Q: What does DFT (PBEsol) give for Hg4 S1 Se2 Te1 in P-42m (on the lattice of Cd4TeSe2S)?
A: The computed band gap E_g is 0.00 eV.

Q: What does Stillinger-Weber (force field) give for Cd2HgS3 in P3m1?
A: The elastic constant C44 is 32.02 GPa, the VRH Poisson's ratio is 0.266, the v_L (polycrystal) is 4.366 km/s, the v_t (polycrystal) is 2.464 km/s and the Debye temperature from elastic constants is 279.3 K.